Computed values

Within HSE06 on r2SCAN geometries, an O atom (neighbours Ga at 1.81 Å (which has 4 O), Ga at 1.82 Å (4 O), Zn at 2.01 Å (4 O); 3.4 Å from the defect) at an O vacancy holding one H (charge +1; as H on metal; the missing O was bonded to 1 Ga and 3 Zn; nearest metals Zn at 1.8 Å, Zn at 1.9 Å, Zn at 2.8 Å, Ga at 3.0 Å and Zn at 3.2 Å) in amorphous Ga-Zn-O with Ga:Zn = 1:2 (remark: such values missed their lab check; a learned potential made the glass; includes a lasting rearrangement of the glass) is found to have a ¹⁷O quadrupolar coupling constant C_Q of 4.83 MHz and a ηQ of 0.80.
Ta adatom on freestanding pristine h-BN monolayer, biaxially stretched by 2% (at the transition state for crossing the sheet) was studied in r2SCAN+rVV10, where its out-of-plane distance from the center plane of the sheet equals 0.81 angstrom, its net atomic charge of Ta from Bader analysis equals 1.54 e, its Hirshfeld-partitioned spin magnetization on Ta equals 0.90 μ_B, its total magnetic moment equals 1 μ_B, its shortest Ta-N distance equals 1.96 angstrom and its shortest Ta-B distance equals 2.04 angstrom.
Within G0W0@ωB97X-D3(BJ)//ωB97X-D3(BJ), gaseous CuCp(NCMe) (name: (acetonitrile)(cyclopentadienyl)copper) (remark: not checked against measurements) is found to have an ionization energy of occupied level 7, counted from the highest, degenerate levels grouped of 12.7 eV, an ionization energy of occupied level 8, counted from the highest, degenerate levels grouped of 13.7 eV, an ionization energy of occupied level 9, counted from the highest, degenerate levels grouped of 16.1 eV, an ionization energy of occupied level 10, counted from the highest, degenerate levels grouped of 16.4 eV, an ionization energy of occupied level 11, counted from the highest, degenerate levels grouped of 16.8 eV and an ionization energy of occupied level 12, counted from the highest, degenerate levels grouped of 16.9 eV.
Within LC-ωPBE-D3(BJ)/SMD//B3LYP-D4, the aqueous cleavage of the Si-Si bond of Si(OH)3-SiH2PH2 (a cluster model of phosphorus-doped silicon) by HF2⁻ (3 further explicit waters, etchant at 1 mol/L, associative path) (remark: this method missed its lab check; the change with temperature is unreliable) is found to have a log10 of the Eyring rate constant per bond (s⁻¹) at 80 °C and 1 M etchant of -0.3.
The etch step *RuO + *F → RuOF(g) (the Ru is an adatom, and takes F from the terrace) on Ru(10-10) bearing 1.1 terrace F per nm² (lateral cell area of 0.92 nm²) was studied in RPBE//r2SCAN+rVV10 (remark: not checked against measurements; its electronic state is in doubt; r2SCAN+rVV10's magnetism here may be an artefact; the product is barely a minimum), where its Ea,rev (from the adsorbed products) equals -0.04 eV.
Within HSE06, doubly H-occupied O vacancy in low-density a-InGaZnO4, ρ = 4.75 g cm⁻³ (remark: a learned potential made the glass; not checked against measurements; a larger cell would probably lower r2SCAN's barrier at some sites) is found to have a standard deviation σ among sites of the smallest one-hop energy barrier for converting two metal-bonded hydrogen atoms into one metal-bonded hydrogen atom and a hydroxyl at charge 0 of 0.39 eV.
the gas-phase reaction (CH3C5H4)Rh(C6H8) + N2H4 → Rh(NH2NH)(C6H8) + CH3C5H5 (MeCpH: 1-methylcyclopentadiene, chd: 1,3-cyclohexadiene) was studied in ωB97M-V//ωB97X-D3(BJ) (remark: this method missed its lab check on activation energies), where its enthalpy of activation at 298 K (singlet pathway, from separated reactants) equals 152.3 kJ/mol.
Within PBEsol ΔSCF on r2SCAN+rVV10 geometries, a C atom (bonded to 3 H and C) of intact adsorbed butanal on hydroxylated monoclinic ZrO2 (-111) facet with 4.5 μ-OH groups per nm² (surface coverage 0.75 nm⁻²) (remark: its lab check passed, but had no case like this; a bond of the surface opens) is found to have a C 1s binding energy (referenced to the vacuum level of the adsorbate-free surface, calibrated to one measured line) of 289.94 eV.
Within HSE06, the Cl-for-O substitution in amorphous Ga-Zn oxide with 1 Ga to every 1 Zn (site-averaged, EF at the CBM, relative to ½Cl2 and ½O2) (remark: a learned potential made the glass; not checked against measurements; some of its traps are shallow in r2SCAN, and may ionise in a larger cell) is found to have a defect formation energy, q = -1 of 2.57 eV.
Within optB88-vdW on rev-vdW-DF2 geometries, an ordered monolayer of the alkyne C12H5F17 (R-C≡CH → RCC* + ½ H2, R = 1H,1H,2H,2H-perfluorodecyl) on bare (0001)-oriented cobalt surface (surface density 2.72 molecules per nm², 1 in each cell) (remark: not checked against measurements; uncertain by about 0.2 μB) is found to have a FM slab spin moment difference, coated minus uncoated of -1.9 μB per molecule.
Within ωB97M-V/SMD//B3LYP-D4, SiH(GeH3)F-H + OH⁻ (aqueous Si-H cleavage, SiGe cluster model) (3 added explicit waters, c(etchant) = 1 mol/L, along the associative path) (remark: this method missed its lab check; the change with temperature is unreliable; rough, as its top isn't a saddle) is found to have an overall free-energy barrier ΔG‡ (80 °C, largest climb from the reactants or any earlier minimum) of 44.2 kJ/mol and a log10 of the Eyring rate constant per bond (s⁻¹) at 80 °C and 1 M etchant of 6.3.
the reaction SiH2I2* → SiHI2* + H* on Ru/Si-terminated CsCl-type RuSi(110) precovered with 14.4 Si per nm² (0.97 nm² cell) was studied in r2SCAN+rVV10//rev-vdW-DF2 (remark: the same calculation in rev-vdW-DF2 missed its lab check on clean surfaces' barriers; the surface itself rearranges; it binds differently on the clean surface; the clean surface's value is doubtful), where its ΔETS relative to the clean surface (gas-phase reference for both) equals 1.93 eV.
Within r2SCAN+rVV10//rev-vdW-DF2, Ni(CH2CHCH) adsorbed on Al-terminated Ni2Al3(10-11) (remark: the same calculation in rev-vdW-DF2 missed its lab check) is found to have an E_form (ref. Ni(s), CH4(g), H2(g)) of 2.38 eV.
Within harmonic transition-state theory on r2SCAN+rVV10//rev-vdW-DF2, the Zn(C2H5)2* fragmentation step giving Zn(C2H5)* + C2H5* on an W(110) slab (remark: the same calculation in rev-vdW-DF2 missed its lab check on barriers; it probably has a faster way to split) is found to have a log₁₀ of the forward rate constant kf (s⁻¹) at 200 °C of 11.8, a log₁₀ of the forward rate constant kf (s⁻¹) at 300 °C of 11.9, a log₁₀ of the forward rate constant kf (s⁻¹) at 400 °C of 12.0, a log₁₀(k_−1/s⁻¹), reverse step, per site with θ = 1 for each reacting adsorbate, T = 300 °C of 3.8 and a log10 of the reactive sticking probability at 300 °C of 0.0.
Within HSE06, Mn on Ga's site next to a vacancy of N in wurtzite GaN [P63mc] (charge -1, spin 2, about C1 symmetry, nucleus: Ga with 3 N at 1.96 to 2.00 Å, 2.82 Å from the atom with the most spin) (remark: may be spin-contaminated; the sign means little, as η is near 1) is found to have a ⁶⁹Ga quadrupolar coupling constant CQ of -13.4 MHz and a quadrupolar asymmetry parameter ηQ of 0.97.
N diffusion along the coincidence interface of Ru(0001) with TiN(001) (16:11 lattice match, 4.3° rotation, strains of 3.1% and -0.2% in TiN) was studied in PBEsol (remark: the same calculation in r2SCAN missed its lab check; an idealized interface), where its energy of the segregated solute minus that at its most stable site in bulk Ru equals -1.11 eV.
Within TASK on r2SCAN+rVV10 geometries, a shorted capacitor of polar (Pca21) ZrO2 (001) between W(110) electrodes (8 cation planes thick, bcc W strained to fit the film, abrupt single-domain model, polarization counted from cubic fluorite, with 1/2 O added for each outermost cation at its top interface, polarized toward the top interface) (remark: not checked against measurements) is found to have a Δ(E_CBM − EF) at the top interface relative to the stoichiometric termination of -0.71 eV.
gaseous HfClBr2 (name: dibromochlorohafnium) was studied in binary-encounter-Bethe (BEB) theory on G0W0 levels//ωB97X-D3(BJ) (remark: not checked against measurements), where its Maxwellian electron-impact ionization rate coefficient at Te = 2 eV equals 6.1e-16 m³/s, its Maxwellian electron-impact ionization rate coefficient at Te = 3 eV equals 4.6e-15 m³/s, its Maxwellian electron-impact ionization rate coefficient at Te = 5 eV equals 2.8e-14 m³/s and its Maxwellian electron-impact ionization rate coefficient at Te = 10 eV equals 1.3e-13 m³/s.
Within HSE06-D3(BJ)//r2SCAN+rVV10, the reaction Si-O-H* + InMe3 → Si-O-InMe2* + CH4 (next cycle's ligand exchange; following O-H* + SiCl4 → O-SiCl3* + HCl and then O-SiCl3* + H2O → O-SiCl2(OH)* + HCl and then O-SiCl2(OH)* + H2O → O-SiCl(OH)2* + HCl and then O-SiCl(OH)2* + H2O → O-Si(OH)3* + HCl; the grafted Si is bonded to one O of the surface) on α-cristobalite SiO2(101) with 4.9 single silanols per nm² (1.63 nm² cell) (remark: not checked against measurements) is found to have an adsorption energy prior to reaction (negative values indicate binding) of -0.90 eV, a final-state energy with the by-product desorbed, referenced to the isolated reactants of -1.53 eV, an E_rxn at the preferred site among those considered (non-interacting reactants to non-interacting products) of -1.76 eV, an energy of the adsorbed products relative to the separated reactants, prior to desorption of -1.68 eV and a desorption energy E_des of the gaseous product of 0.15 eV.
Within HSE06, interstitial O near the interface of amorphous Al2O3 on amorphous In3GaZn2O8 (3.6 Å into the amorphous Al2O3 from interface 1, bonded to 1 Al + 1 In + 1 O at charge +1, bonded to 3 Al at charge -2) (remark: one site in one model; this method missed its lab check) is found to have a (0/-2) charge transition level above the VBM of amorphous In3GaZn2O8 of 1.79 eV, an E_CBM(a-In3GaZn2O8) − ε(0/-2) of 0.47 eV, a (0/-2) charge transition level above the VBM of amorphous Al2O3 of 1.80 eV and an E_CBM(a-Al2O3) − ε(0/-2) of 3.64 eV.
Dissolved Mg in TaN [P-62m] (rich limits set by the pure elements or spontaneous vacancies, ignoring other compounds) was studied in r2SCAN (remark: not checked against measurements; may not be converged with the cell's size; this route is in doubt), where its activation energy for interstitial diffusion at equilibrium under Ta-rich conditions, referenced to the most stable site equals 10.20 eV and its activation energy for interstitial diffusion at equilibrium under N-rich conditions, referenced to the most stable site equals 12.90 eV.
A Ga atom (bonded to 5 O; to 4 O without the defect; 3.79 Å from the defect) at an O vacancy with two H 3.9 and 4.1 Å away (charge 0; as two H on metals; the missing O was bonded to 3 Ga; the metals nearest to the vacant site are Ga at 2.1 Å, Ga at 2.1 Å, Ga at 2.8 Å, Ga at 2.9 Å and Ga at 2.9 Å) in amorphous In-Ga-O with In:Ga = 1:5 was studied in r2SCAN (remark: not checked against measurements; a learned potential made the glass; includes a lasting rearrangement of the glass; with the core hole its sign may differ), where its initial-state Ga 1s core-level binding energy shift relative to the Ga average in the defect-free film equals -0.11 eV and its change in the atom's initial-state Ga 1s binding energy on introducing the defect equals -0.09 eV.
Within r2SCAN+rVV10, a surface Ga atom (bonded to 3 As, and to N of the adsorbate; 0.2 Å below the adsorbate-free surface's top heavy atom) beside intact adsorbed HfCp(NMe2)3 on bare GaAs(110) (coverage 0.74 per nm²) is found to have a length of the shortest gallium–arsenic bond of 2.44 angstrom, a Ga-As bond length (max) of 2.52 angstrom and a surface–adsorbate Ga–N bond length of 2.05 angstrom.
Within PBEsol, molybdenum cluster (n = 4) on a bare alpha-phase MoO3(010) substrate (most stable configuration found, no reaction with the surface) (remark: the same calculation in r2SCAN+rVV10 missed its lab check; an atom lies within the surface; includes a change of depth between the clusters; a larger cell may hold a lower, longer shape; the program warned about an electronic state) is found to have an E_frag (2 + 2 atoms, fragments adsorbed) of -1.01 eV.